| compound | space group | method | result |
|---|---|---|---|
| orthorhombic Cu₅Zn | #65 | DFT-r2SCAN | Cu 3d PDOS at EF (states/eV/Cu atom) 0.094; Zn 3d PDOS at EF (states/eV/Zn atom) 0.008 |
| monoclinic BaRh(PO₄)₂ | #12 | DFT-r2SCAN | Ba 5d PDOS at EF (states/eV/Ba atom) 0.017; Rh 4d PDOS at EF (states/eV/Rh atom) 1.38; P 3p PDOS at EF (states/eV/P atom) 0.010; O 2p PDOS at EF (states/eV/O atom) 0.15 |
| Ti6Rh5Zn | C2/m | DFT-r2SCAN | Ti 3d PDOS at EF (states/eV/Ti atom) 0.88; Rh 4d PDOS at EF (states/eV/Rh atom) 0.25; Zn 3d PDOS at EF (states/eV/Zn atom) 0.028 |
| tetragonal Sc₂TaAg | #123 | DFT-r2SCAN | Sc 3d PDOS at EF (states/eV/Sc atom) 1.05; Ta 5d PDOS at EF (states/eV/Ta atom) 0.92; Ag 4d PDOS at EF (states/eV/Ag atom) 0.048 |
| monoclinic Ca₃Ni₄Al₇ | #12 | DFT-r2SCAN | Ca 3d PDOS at EF (states/eV/Ca atom) 0.30; Ni 3d PDOS at EF (states/eV/Ni atom) 0.43; Al 3p PDOS at EF (states/eV/Al atom) 0.35 |
| Zr2GeAs3 | P-4m2 | DFT-r2SCAN | Zr 4d PDOS at EF (states/eV/Zr atom) 0.34; Ge 4s PDOS at EF (states/eV/Ge atom) 0.050; Ge 4p PDOS at EF (states/eV/Ge atom) 0.18; As 4s PDOS at EF (states/eV/As atom) 0.020; As 4p PDOS at EF (states/eV/As atom) 0.26 |
| Y6Ru5Pd | Immm | DFT-r2SCAN | Y 4d PDOS at EF (states/eV/Y atom) 0.38; Ru 4d PDOS at EF (states/eV/Ru atom) 0.49; Pd 4d PDOS at EF (states/eV/Pd atom) 0.15 |
| Mg4RuIrSi2 | P-6m2 | DFT-r2SCAN | Ru 4d PDOS at EF (states/eV/Ru atom) 0.77; Ir 5d PDOS at EF (states/eV/Ir atom) 0.41; Si 3p PDOS at EF (states/eV/Si atom) 0.50 |
| Cs2CdZn3F12 | R-3m | DFT-r2SCAN | Cd 4d PDOS at EF (states/eV/Cd atom) 0.097; Zn 3d PDOS at EF (states/eV/Zn atom) 0.41; F 2p PDOS at EF (states/eV/F atom) 0.24 |
| monoclinic Nb₂PdSi₂ | #12 | DFT-r2SCAN | Nb 4d PDOS at EF (states/eV/Nb atom) 0.39; Pd 4d PDOS at EF (states/eV/Pd atom) 0.082; Si 3p PDOS at EF (states/eV/Si atom) 0.048 |
| tetragonal MoRh | #123 | DFT-r2SCAN | Mo 4d PDOS at EF (states/eV/Mo atom) 0.55; Rh 4d PDOS at EF (states/eV/Rh atom) 0.33 |
| rhombohedral MgSn₃Se₄ | #166 | r2SCAN+rVV10 | Sn 5s PDOS at EF (states/eV/Sn atom) 0.001; Sn 5p PDOS at EF (states/eV/Sn atom) 0.024; Se 4p PDOS at EF (states/eV/Se atom) 0.004 |
| Sc4Hf3ZrN8 | R-3m | DFT-r2SCAN | Sc 3d PDOS at EF (states/eV/Sc atom) 0.31; Hf 5d PDOS at EF (states/eV/Hf atom) 0.37; Zr 4d PDOS at EF (states/eV/Zr atom) 0.50; N 2p PDOS at EF (states/eV/N atom) 0.081 |
| tetragonal Zn₄Al₅ | #139 | DFT-r2SCAN | Zn 3d PDOS at EF (states/eV/Zn atom) 0.014; Al 3p PDOS at EF (states/eV/Al atom) 0.28 |
| L12 NbZn₃ | - | DFT-r2SCAN | Nb 4d PDOS at EF (states/eV/Nb atom) 1.00; Zn 3d PDOS at EF (states/eV/Zn atom) 0.013 |
| hexagonal ScHfN₂ | #194 | DFT-r2SCAN | Sc 3d PDOS at EF (states/eV/Sc atom) 0.56; Hf 5d PDOS at EF (states/eV/Hf atom) 0.28; N 2p PDOS at EF (states/eV/N atom) 0.081 |
| tetragonal Sr₂ScPd₃Sb₄ | #115 | DFT-r2SCAN | Sr 4d PDOS at EF (states/eV/Sr atom) 0.20; Sc 3d PDOS at EF (states/eV/Sc atom) 0.70; Pd 4d PDOS at EF (states/eV/Pd atom) 0.46; Sb 5s PDOS at EF (states/eV/Sb atom) 0.054; Sb 5p PDOS at EF (states/eV/Sb atom) 0.50 |
| monoclinic La₆BiSb₂Se₃ | #12 | r2SCAN+rVV10 | Se 4p PDOS at EF (states/eV/Se atom) 0.052 |
| tetragonal MgV₂Rh₉ | #123 | DFT-r2SCAN | V 3d PDOS at EF (states/eV/V atom) 0.89; Rh 4d PDOS at EF (states/eV/Rh atom) 0.72 |
| Ta2Ru5CuB2 | P4/mbm | DFT-r2SCAN | Ta 5d PDOS at EF (states/eV/Ta atom) 0.53; Ru 4d PDOS at EF (states/eV/Ru atom) 0.79; Cu 3d PDOS at EF (states/eV/Cu atom) 0.65; B 2p PDOS at EF (states/eV/B atom) 0.093 |
| tetragonal NbNi₁₅Ge₄ | #123 | DFT-r2SCAN | Nb 4d PDOS at EF (states/eV/Nb atom) 0.11; Ni 3d PDOS at EF (states/eV/Ni atom) 0.23; Ge 4s PDOS at EF (states/eV/Ge atom) 0.002; Ge 4p PDOS at EF (states/eV/Ge atom) 0.14 |
| LaC | C2/m | r2SCAN+rVV10 | La 5d PDOS at EF (states/eV/La atom) 0.55; La 4f PDOS at EF (states/eV/La atom) 0.076; C 2p PDOS at EF (states/eV/C atom) 0.22 |
| AgCu3Cr8Se16 | R3m | DFT-r2SCAN | Ag 4d PDOS at EF (states/eV/Ag atom) 0.17; Cu 3d PDOS at EF (states/eV/Cu atom) 0.35; Cr 3d PDOS at EF (states/eV/Cr atom) 0.21; Se 4p PDOS at EF (states/eV/Se atom) 0.38 |
| orthorhombic Nb₃Au | #65 | DFT-r2SCAN | Nb 4d PDOS at EF (states/eV/Nb atom) 0.71; Au 5d PDOS at EF (states/eV/Au atom) 0.15 |